First-principles data

CuBiOTe (space group P4/nmm, no. 129), (100) surface plane, film thickness 6.0 Å | PBEsol | work function φ: 3.64 eV
Al2PSb (space group R3m), neutral Sb-on-Al antisite (next to 3 P and 1 Sb), 28-atom cell, from the pure elements | r2SCAN (remark: doubtful: it includes the strain energy of another functional's geometry) | formation energy E_f: 1.87 eV
WSiGe (space group Cmmm, no. 65) | LDA | lattice constant a: 4.579 Å | lattice constant b: 7.950 Å | unit-cell edge length c: 4.574 Å | ρ_calc: 11.35 g cm⁻³ | average nearest-neighbor distance ⟨dNN⟩: 2.611 Å | minimum distance between any two atoms: 2.569 Å
Ca₂MnFeSi₂ (space group P4̄m2, no. 115), Ni atom occupying a Fe lattice site, sublattice concentration 1/4 | PBEsol | lattice constant a: 3.892 Å | unit-cell edge length c: 7.401 Å | average distance from the dopant site to its 4 nearest neighbors: 2.345 Å | relative variation of the volume per atom: -0.286 %